crystal & symmetry & theory & remark & energy of formation [eV/atom] & lab value \\
\hline
Ni$_2$Pt & No. 71 & vdW-DF-C09 & - & -0.05 & - \\
AlInScN$_3$ & No. 156 & SevenNet-0 (machine-learned potential) & - & -0.86 & - \\
CdI2-type HfSe$_2$ & - & PBE+D3(BJ) & - & -1.34 & - \\
B11 AgZr & No. 129 & DFT-PBEsol & - & -0.16 & - \\
AlGa$_2$In$_2$P$_2$As$_3$ & No. 8 & DFT (LDA) & doubtful: it includes the strain energy of another functional's geometry & -0.31 & - \\
Cs2NaGaCl6 & R-3m & DFT-PBE & - & -1.85 & - \\
ZnCu$_4$ & No. 87 & DFT-PBE & - & -0.05 & - \\
MoW$_2$TaSe$_8$ & No. 156 & PBE+D3(BJ) & - & -0.64 & - \\
Ge$_2$SiP$_3$ & No. 8 & RPBE+D3 & doubtful: it includes the strain energy of another functional's geometry & -0.05 & - \\
MoW$_2$Si$_6$ & No. 21 & DFT-PBE & - & -0.34 & - \\
NaAgF2 & Pm & DFT-PBEsol & - & -1.78 & - \\
ZnTl$_2$I$_3$Cl & No. 4 & PET-OMAD-S (machine-learned potential) & - & -0.81 & - \\
ZnHgCd$_4$Se$_3$Te$_3$ & No. 8 & DFT-PBEsol & - & -0.40 & - \\
ZnNaSb & No. 129 & DFT (LDA) & doubtful: it includes the strain energy of another functional's geometry & -0.28 & - \\
IrPtSi2 & P21/m & PW91 & - & -0.70 & - \\
β-InSe & No. 194 & PBEsol+D3(BJ) & doubtful: it includes the strain energy of another functional's geometry & -0.42 & InSe (phase not stated): formation enthalpy = -28 kcal/mol (298 K) \\